DFT results

Task: estimate the r²SCAN result for ScNi15Ge4 in P4/mmm.
Answer: magnetic moment 0.06 μB/atom

Task: estimate the r²SCAN+U result for Li4CrO(PO4)2 in P-1.
Answer: magnetic moment 0.12 μB/atom

Task: estimate the r²SCAN result for GdGaO3 (gadolinium orthogallate) in R-3c.
Answer: magnetic moment 0.00 μB/atom

Q: What does r²SCAN+U give for Ca3Ti5O12 in C2/c?
A: The magnetic moment is 0.00 μB/atom.

Task: estimate the r²SCAN result for SrTiAsO in P63mc.
Answer: magnetic moment 0.25 μB/atom

Task: estimate the r²SCAN result for Ni9CuGa2 in P4/mmm.
Answer: magnetic moment 0.33 μB/atom

Task: estimate the r²SCAN+rVV10 result for RbNp2SbS8 in Cm.
Answer: magnetic moment 0.50 μB/atom

Q: What does r²SCAN give for Ag3IrO4 in P4122?
A: The magnetic moment is 0.00 μB/atom.

Q: What does r²SCAN+U give for Na3NiPd2O6 in C2/m?
A: The magnetic moment is 0.00 μB/atom.

Task: estimate the r²SCAN+rVV10 result for BaMnS2 in P4/nmm.
Answer: magnetic moment 0.00 μB/atom

Q: What does r²SCAN give for Li2Yb5O4(BO3)3 in P21/m?
A: The magnetic moment is 0.09 μB/atom.

Task: estimate the r²SCAN+U+rVV10 result for V3TeI4Cl3 in Cm.
Answer: magnetic moment 0.55 μB/atom

Q: What does r²SCAN+rVV10 give for K2U2TiSe6 in C2/m?
A: The magnetic moment is 0.55 μB/atom.

Q: What does r²SCAN give for Li4GaIrO6 in C2?
A: The magnetic moment is 0.00 μB/atom.

Q: What does r²SCAN+rVV10 give for Rb3LiCu2Cl8 in C2/m?
A: The magnetic moment is 0.00 μB/atom.

Q: What does r²SCAN give for Na2LiCuF6 in P21/c?
A: The magnetic moment is 0.00 μB/atom.

Q: What does r²SCAN+U give for MgVAs2O7 in P21/c?
A: The magnetic moment is 0.09 μB/atom.

Q: What does r²SCAN give for La2AgSn2 in C2/m?
A: The magnetic moment is 0.00 μB/atom.

Task: estimate the r²SCAN result for Na2PuAlH8 in P2/m.
Answer: magnetic moment 0.00 μB/atom

Q: What does r²SCAN give for Zr2Co12Si7 in P-6?
A: The magnetic moment is 0.00 μB/atom.

Task: estimate the r²SCAN result for Ca3Fe2N4 in Imm2.
Answer: magnetic moment 0.00 μB/atom

Q: What does r²SCAN give for La6Co2Ga in Immm?
A: The magnetic moment is 0.00 μB/atom.

Q: What does r²SCAN give for VCrFe6 in Pm-3?
A: The magnetic moment is 1.39 μB/atom.

Q: What does r²SCAN+U give for Tl2NpO4 in I4/mmm?
A: The magnetic moment is 0.00 μB/atom.